formula & space group & functional & result \\
\hline
CaPtTeO6 & P312 & r2SCAN & average Bader volume per Ca atom 12.3 Å3; average Bader volume per Pt atom 12.7 Å3; average Bader volume per Te atom 8.8 Å3; average Bader volume per O atom 14.0 Å3 \\
CaMg6In4 & P-6m2 & r2SCAN & minimum magnesium–indium bond distance d_min 2.88 Å; minimum calcium–indium bond distance d_min 3.63 Å \\